{"compound": "bare AlN(10-10)", "system": "surface N atom (bonded to 3 Al, and to C of the adsorbate; 0.1 Å above the adsorbate-free surface's top heavy atom) beside intact adsorbed Mo(CO)6, coverage 1.08 per nm²", "method": "r2SCAN+rVV10", "remark": "a bond of the surface opens", "shortest bond length N-Al [Å]": 1.95, "longest bond length N-Al [Å]": 1.96, "bond length N-C (to the adsorbate) [Å]": 1.44}